formula & symmetry & system & functional & remark & result \\
\hline
rock-salt LuS & Fm-3m & - & LAK & not checked against measurements & resistivity–mean free path product, constant-λ approximation 9.37 ×10⁻¹⁶ Ω m² \\
RuLaSi$_2$ & P2$_1$/m, no. 11 & r2SCAN structure, axes b < a < c & DFT-r2SCAN & - & ρλ (constant λ, from direction-averaged σ) 20.7 ×10⁻¹⁶ Ω m² \\
HfIr3 & Pm-3m & - & TASK & not checked against measurements & resistivity–mean free path product, constant-λ approximation 8.42 ×10⁻¹⁶ Ω m² \\
Sn$_3$AuNa$_2$ & P6$_3$/mmc, no. 194 & r2SCAN structure & DFT-r2SCAN & - & ρλ along the a axis at constant λ 70.4 ×10⁻¹⁶ Ω m²; ρ₀λ product along c (constant mean free path approximation) 76.9 ×10⁻¹⁶ Ω m²; ρλ (constant λ, from direction-averaged σ) 72.5 ×10⁻¹⁶ Ω m² \\
Al$_2$Zn$_2$Ca & I4/mmm, no. 139 & r2SCAN structure & DFT-PBEsol & - & ρλ along the a axis at constant λ 11.2 ×10⁻¹⁶ Ω m²; ρ₀λ product along c (constant mean free path approximation) 12.3 ×10⁻¹⁶ Ω m²; ρλ (constant λ, from direction-averaged σ) 11.6 ×10⁻¹⁶ Ω m² \\
GaNi$_2$Sc & Fm$\bar{3}$m, no. 225 & - & LAK & not checked against measurements & resistivity–mean free path product, constant-λ approximation 8.79 ×10⁻¹⁶ Ω m² \\
Ti2Rh6B & Fm-3m & r2SCAN structure & LAK & - & resistivity–mean free path product, constant-λ approximation 11.0 ×10⁻¹⁶ Ω m² \\
CdBa & Pm$\bar{3}$m, no. 221 & r2SCAN structure & LAK & - & resistivity–mean free path product, constant-λ approximation 15.8 ×10⁻¹⁶ Ω m² \\
Fe2P-type Pt$_2$Ge & P$\bar{6}$2m, no. 189 & r2SCAN structure & DFT-HSE06 & - & ρλ along the a axis at constant λ 28.5 ×10⁻¹⁶ Ω m²; ρ₀λ product along c (constant mean free path approximation) 14.6 ×10⁻¹⁶ Ω m²; ρλ (constant λ, from direction-averaged σ) 21.6 ×10⁻¹⁶ Ω m² \\
YCo2Si2 & I4/mmm & - & LAK & not checked against measurements & ρλ along the a axis at constant λ 21.1 ×10⁻¹⁶ Ω m²; ρ₀λ product along c (constant mean free path approximation) 10.9 ×10⁻¹⁶ Ω m²; direction-averaged ρ₀λ product (constant mean free path approximation) 16.0 ×10⁻¹⁶ Ω m² \\
Bi$_3$In$_5$ & I4/mcm, no. 140 & r2SCAN structure & r²SCAN + spin-orbit coupling & without dispersion, so weakly bound layers or chains may lie too far apart & ρλ along the a axis at constant λ 28.2 ×10⁻¹⁶ Ω m²; ρ₀λ product along c (constant mean free path approximation) 37.2 ×10⁻¹⁶ Ω m²; ρλ (constant λ, from direction-averaged σ) 30.7 ×10⁻¹⁶ Ω m² \\
PtCd & P4/mmm & - & r²SCAN + spin-orbit coupling & not checked against measurements & ρλ along the a axis at constant λ 13.1 ×10⁻¹⁶ Ω m²; ρ₀λ product along c (constant mean free path approximation) 9.66 ×10⁻¹⁶ Ω m²; direction-averaged ρ₀λ product (constant mean free path approximation) 11.7 ×10⁻¹⁶ Ω m² \\